compound, space group, method, remark, result
Ti6MnGe, Cmc21, r2SCAN, -, maximum local magnetic moment 3.09 μB; μ_0M_s 0.00 T; modulus of the electron spin polarization P(EF) 0.00 %; FM stabilisation energy against the most favourable competing order -16 meV per magnetic atom
CrRuTe3, Pmn21, r2SCAN+rVV10, the magnetic order is undecided, maximum local magnetic moment 3.83 μB; μ_0M_s 0.40 T; modulus of the electron spin polarization P(EF) 86 %
YV4S8, P63/mmc, r2SCAN, the magnetic order is undecided, maximum local magnetic moment 0.99 μB; μ_0M_s 0.00 T
Cs4BiCu6SbF22, Cm, HSE06, the magnetic order is undecided, maximum local magnetic moment 0.83 μB; μ_0M_s 0.04 T; FM stabilisation energy against the most favourable competing order -20 meV per magnetic atom
V3Sb4, C2/m, r2SCAN+rVV10, -, maximum local magnetic moment 1.91 μB; μ_0M_s 0.00 T; modulus of the electron spin polarization P(EF) 0.00 %; FM stabilisation energy against the most favourable competing order -46.3 meV per magnetic atom
Sm2Cr2Co15, R-3m, r2SCAN, 4f moments left out, maximum local magnetic moment 1.86 μB; μ_0M_s 1.10 T; modulus of the electron spin polarization P(EF) 53 %; FM stabilisation energy against the most favourable competing order 124 meV per magnetic atom
Cr2Mn4GeSiC2, Amm2, r2SCAN, -, maximum local magnetic moment 2.59 μB; μ_0M_s 0.00 T; modulus of the electron spin polarization P(EF) 2 %; FM stabilisation energy against the most favourable competing order -4 meV per magnetic atom
CuPtSc2O6, C2/m, r2SCAN, -, maximum local magnetic moment 0.61 μB; μ_0M_s 0.00 T; FM stabilisation energy against the most favourable competing order -2.6 meV per magnetic atom
BiInNbTe5, P63mc, r2SCAN+rVV10, the magnetic order is undecided, maximum local magnetic moment 0.92 μB; μ_0M_s 0.05 T; modulus of the electron spin polarization P(EF) 50 %; FM stabilisation energy against the most favourable competing order 0.0 meV per magnetic atom
Ba10Ni5O17, Immm, r2SCAN, the magnetic order is undecided, maximum local magnetic moment 1.03 μB; μ_0M_s 0.03 T; modulus of the electron spin polarization P(EF) 12 %
AlV2O4, I41md, HSE06, -, maximum local magnetic moment 1.81 μB; μ_0M_s 0.00 T; FM stabilisation energy against the most favourable competing order -230 meV per magnetic atom
Fe3RuAl4, I4/mmm, r2SCAN, -, maximum local magnetic moment 2.33 μB; μ_0M_s 0.22 T; modulus of the electron spin polarization P(EF) 10 %; FM stabilisation energy against the most favourable competing order -30 meV per magnetic atom
SrLa3Ni2O8, Amm2, r2SCAN+U, the magnetic order is undecided, maximum local magnetic moment 1.53 μB; μ_0M_s 0.19 T; FM stabilisation energy against the most favourable competing order 0.0 meV per magnetic atom
GdCu2O4, C2/c, r2SCAN+U, -, maximum local magnetic moment 6.89 μB; μ_0M_s 0.00 T; FM stabilisation energy against the most favourable competing order -1 meV per magnetic atom
Er2LuC2, C2/m, r2SCAN, 4f moments left out; the magnetic order is undecided, maximum local magnetic moment 0.06 μB; μ_0M_s 0.12 T; modulus of the electron spin polarization P(EF) 51 %
RbNaCoMnSe3, C2/m, HSE06, -, maximum local magnetic moment 4.30 μB; μ_0M_s 0.00 T; FM stabilisation energy against the most favourable competing order -109 meV per magnetic atom
Ni3HfO5, P-1, r2SCAN+U, -, maximum local magnetic moment 1.68 μB; μ_0M_s 0.00 T; FM stabilisation energy against the most favourable competing order -90 meV per magnetic atom
CrNiSi2, P-3m1, r2SCAN, -, maximum local magnetic moment 1.30 μB; μ_0M_s 0.00 T; modulus of the electron spin polarization P(EF) 0.00 %; FM stabilisation energy against the most favourable competing order -35 meV per magnetic atom
Ni2V2O7, C2/c, HSE06, -, maximum local magnetic moment 1.69 μB; μ_0M_s 0.00 T; FM stabilisation energy against the most favourable competing order -4 meV per magnetic atom
Co2VO5, C2/m, r2SCAN+U, -, maximum local magnetic moment 2.84 μB; μ_0M_s 0.78 T
Sr3MnAsF5, R-3m, r2SCAN+U, -, maximum local magnetic moment 3.98 μB; μ_0M_s 0.00 T; FM stabilisation energy against the most favourable competing order -84 meV per magnetic atom
CoAlCrBSe6, C2/m, r2SCAN+rVV10, -, maximum local magnetic moment 2.86 μB; μ_0M_s 0.00 T; modulus of the electron spin polarization P(EF) 0.00 %; FM stabilisation energy against the most favourable competing order -5 meV per magnetic atom
orthorhombic CuGeO3, Pmma, r2SCAN, -, maximum local magnetic moment 0.69 μB; μ_0M_s 0.00 T; FM stabilisation energy against the most favourable competing order -26.3 meV per magnetic atom
TiVCrSb3, P-6c2, r2SCAN, -, maximum local magnetic moment 3.27 μB; μ_0M_s 0.00 T; modulus of the electron spin polarization P(EF) 0.00 %; FM stabilisation energy against the most favourable competing order -49 meV per magnetic atom
CuAl2O4, I41/amd, r2SCAN+U, -, maximum local magnetic moment 0.75 μB; μ_0M_s 0.00 T; FM stabilisation energy against the most favourable competing order -3.9 meV per magnetic atom
Mn3RuSi4, R3, r2SCAN, -, maximum local magnetic moment 2.47 μB; μ_0M_s 0.84 T; modulus of the electron spin polarization P(EF) 76 %; FM stabilisation energy against the most favourable competing order 28 meV per magnetic atom
MoMn2As2, C2/m, r2SCAN+rVV10, the magnetic order is undecided, maximum local magnetic moment 3.66 μB; μ_0M_s 0.00 T; modulus of the electron spin polarization P(EF) 0.00 %; FM stabilisation energy against the most favourable competing order -63.4 meV per magnetic atom
SrCu2F6, Pbcn, r2SCAN, -, maximum local magnetic moment 0.75 μB; μ_0M_s 0.00 T; FM stabilisation energy against the most favourable competing order -13 meV per magnetic atom
Zr6MnRu3Al2O2, P4mm, r2SCAN, the magnetic order is undecided, maximum local magnetic moment 3.55 μB; μ_0M_s 0.16 T; modulus of the electron spin polarization P(EF) 15 %; FM stabilisation energy against the most favourable competing order 0.0 meV per magnetic atom
Cu3NiO4, P-1, r2SCAN+U, -, maximum local magnetic moment 1.62 μB; μ_0M_s 0.15 T; FM stabilisation energy against the most favourable competing order -35 meV per magnetic atom
LaCo2AlO5, P1, r2SCAN+U, -, maximum local magnetic moment 2.59 μB; μ_0M_s 0.00 T; FM stabilisation energy against the most favourable competing order -39 meV per magnetic atom
FeSeF7, P21, r2SCAN+U+rVV10, -, maximum local magnetic moment 4.06 μB; μ_0M_s 0.00 T; FM stabilisation energy against the most favourable competing order -103 meV per magnetic atom